Calculated properties

Within detailed balance with unit sticking on optB88-vdW//rev-vdW-DF2, Al(N(CH3)2)(C2H5)2 adsorbed on Al-terminated D0₂₃-ZrAl3(110) (remark: the same calculation in rev-vdW-DF2 missed its lab check on binding energies; some starts fell apart, so it may be short-lived) is found to have a log10 of the desorption rate constant in s⁻¹ (200 °C) of -2.3, a log10 of the desorption rate constant in s⁻¹ (300 °C) of 1.5 and a log10 of the desorption rate constant in s⁻¹ (400 °C) of 4.2. Al(N(CH3)2)3 adsorbed on Al-terminated Ni2Al3(10-11) was studied in detailed balance with unit sticking on optB88-vdW//rev-vdW-DF2 (remark: the same calculation in rev-vdW-DF2 missed its lab check on binding energies), where its log10 of the desorption rate constant in s⁻¹ (200 °C) equals -14.9, its log10 of the desorption rate constant in s⁻¹ (300 °C) equals -9.0 and its log10 of the desorption rate constant in s⁻¹ (400 °C) equals -4.9. AlCl3(ads) on RuAl(110) with Al/Ru termination was studied in detailed balance with unit sticking on rev-vdW-DF2 (remark: this method missed its lab check on binding energies), where its log10 of the desorption rate constant in s⁻¹ (200 °C) equals -7.3, its log10 of the desorption rate constant in s⁻¹ (300 °C) equals -3.2 and its log10 of the desorption rate constant in s⁻¹ (400 °C) equals -0.4. CF4_ads on iridium (100) was studied in detailed balance with unit sticking on optB88-vdW//rev-vdW-DF2 (remark: the same calculation in rev-vdW-DF2 missed its lab check on binding energies), where its log10 of the desorption rate constant in s⁻¹ (200 °C) equals 12.7, its log10 of the desorption rate constant in s⁻¹ (300 °C) equals 12.9 and its log10 of the desorption rate constant in s⁻¹ (400 °C) equals 13.0. Within detailed balance with unit sticking on optB88-vdW//rev-vdW-DF2, Ru(dmpd)2 adsorbed on Ru(10-11) (dmpd: 2,4-dimethylpentadienyl) (remark: the same calculation in rev-vdW-DF2 missed its lab check on binding energies) is found to have a log10 of the desorption rate constant in s⁻¹ (200 °C) of -1.9, a log10 of the desorption rate constant in s⁻¹ (300 °C) of 1.5 and a log10 of the desorption rate constant in s⁻¹ (400 °C) of 3.9. Within detailed balance with unit sticking on rev-vdW-DF2, CH2NH adsorbed on the Al/Cu-terminated (101) surface of θ-CuAl2 (remark: this method missed its lab check on binding energies) is found to have a log10 of the desorption rate constant in s⁻¹ (200 °C) of 0.8, a log10 of the desorption rate constant in s⁻¹ (300 °C) of 3.8 and a log10 of the desorption rate constant in s⁻¹ (400 °C) of 5.8. Within detailed balance with unit sticking on rev-vdW-DF2, HN(CH3)2 adsorbed on Pt(111) (remark: this method missed its lab check on binding energies) is found to have a log10 of the desorption rate constant in s⁻¹ (200 °C) of 2.1, a log10 of the desorption rate constant in s⁻¹ (300 °C) of 4.7 and a log10 of the desorption rate constant in s⁻¹ (400 °C) of 6.5. Rh(CH2CHCH2)3 adsorbed on Rh(100) was studied in detailed balance with unit sticking on RPBE//rev-vdW-DF2 (remark: the same calculation in rev-vdW-DF2 missed its lab check on binding energies; a bond is so stretched that an adsorbate may be little more than its pieces), where its log10 of the desorption rate constant in s⁻¹ (200 °C) equals 1.2, its log10 of the desorption rate constant in s⁻¹ (300 °C) equals 4.1 and its log10 of the desorption rate constant in s⁻¹ (400 °C) equals 6.2. CH3NH2 surface species on a Mo5Si3(110) slab with silicon termination was studied in detailed balance with unit sticking on r²SCAN+rVV10//rev-vdW-DF2 (remark: the same calculation in rev-vdW-DF2 missed its lab check on binding energies), where its log10 of the desorption rate constant in s⁻¹ (200 °C) equals 5.2, its log10 of the desorption rate constant in s⁻¹ (300 °C) equals 7.1 and its log10 of the desorption rate constant in s⁻¹ (400 °C) equals 8.5. Within detailed balance with unit sticking on optB88-vdW//rev-vdW-DF2, Al(CH3CH(CH2)CH3)2(acac) adsorbed on Al/Cu-terminated η2-CuAl(001) (axes b < c < a) (acac: acetylacetonate) (remark: the same calculation in rev-vdW-DF2 missed its lab check on binding energies) is found to have a log10 of the desorption rate constant in s⁻¹ (200 °C) of -8.1, a log10 of the desorption rate constant in s⁻¹ (300 °C) of -3.0 and a log10 of the desorption rate constant in s⁻¹ (400 °C) of 0.5. Within detailed balance with unit sticking on r²SCAN+rVV10//rev-vdW-DF2, SiH3N(CH3)2(ads) on Ti5Si3(0001) with Si/Ti termination (remark: the same calculation in rev-vdW-DF2 missed its lab check on binding energies; run without spin, with rev-vdW-DF2's change with spin added; the program warned about an electronic state) is found to have a log10 of the desorption rate constant in s⁻¹ (200 °C) of -14.9, a log10 of the desorption rate constant in s⁻¹ (300 °C) of -8.9 and a log10 of the desorption rate constant in s⁻¹ (400 °C) of -4.8. Within detailed balance with unit sticking on rev-vdW-DF2, CH3CH2CH2CH3 adsorbed on Co/Si-terminated CoSi2(110) (remark: this method missed its lab check on binding energies) is found to have a log10 of the desorption rate constant in s⁻¹ (200 °C) of 11.3, a log10 of the desorption rate constant in s⁻¹ (300 °C) of 12.0 and a log10 of the desorption rate constant in s⁻¹ (400 °C) of 12.4. Within detailed balance with unit sticking on r²SCAN+rVV10//rev-vdW-DF2, cyclo[CH2CH2CH2CH2CH2] adsorbed on Al-terminated NiAl(100) (remark: the same calculation in rev-vdW-DF2 missed its lab check on binding energies) is found to have a log10 of the desorption rate constant in s⁻¹ (200 °C) of 11.7, a log10 of the desorption rate constant in s⁻¹ (300 °C) of 12.3 and a log10 of the desorption rate constant in s⁻¹ (400 °C) of 12.7. Within detailed balance with unit sticking on optB88-vdW//rev-vdW-DF2, adsorbed SiH3CH3 on Si–Ti-terminated C54-TiSi2(131) (lattice constants ordered a < b < c) (remark: the same calculation in rev-vdW-DF2 missed its lab check on binding energies) is found to have a log10 of the desorption rate constant in s⁻¹ (200 °C) of 5.1, a log10 of the desorption rate constant in s⁻¹ (300 °C) of 7.0 and a log10 of the desorption rate constant in s⁻¹ (400 °C) of 8.4. Within detailed balance with unit sticking on rev-vdW-DF2, HF adsorbate on the Si-terminated (021) surface of ZrSi2 (axis setting c < a < b) (remark: this method missed its lab check on binding energies) is found to have a log10 of the desorption rate constant in s⁻¹ (200 °C) of 10.3, a log10 of the desorption rate constant in s⁻¹ (300 °C) of 11.1 and a log10 of the desorption rate constant in s⁻¹ (400 °C) of 11.6. Within detailed balance with unit sticking on r²SCAN+rVV10//rev-vdW-DF2, Hf(N(CH3)2)3Cp adsorbed on Si-terminated HfSi(210) (axes b < c < a) (remark: the same calculation in rev-vdW-DF2 missed its lab check on binding energies) is found to have a log10 of the desorption rate constant in s⁻¹ (200 °C) of 2.3, a log10 of the desorption rate constant in s⁻¹ (300 °C) of 5.5 and a log10 of the desorption rate constant in s⁻¹ (400 °C) of 7.7. Within detailed balance with unit sticking on optB88-vdW//rev-vdW-DF2, Al(N(CH3)2)2(CH3) adsorbed on Al-terminated Al3Ti(110) (remark: the same calculation in rev-vdW-DF2 missed its lab check on binding energies) is found to have a log10 of the desorption rate constant in s⁻¹ (300 °C) of -2.3 and a log10 of the desorption rate constant in s⁻¹ (400 °C) of 1.0. Within detailed balance with unit sticking on rev-vdW-DF2, cyclo-C(CH3)CH2CH2CH2CH adsorbed on the Hf/N-terminated HfN(100) surface (remark: this method missed its lab check on binding energies) is found to have a log10 of the desorption rate constant in s⁻¹ (200 °C) of 6.9, a log10 of the desorption rate constant in s⁻¹ (300 °C) of 8.9 and a log10 of the desorption rate constant in s⁻¹ (400 °C) of 10.2.